1. NaKSeS [P3m1]: WC formation energy -0.82 eV per atom